First-principles data

At the HSE06@PBE level, a sheet of SnNBr shows a calculated smallest direct gap of 2.296 eV.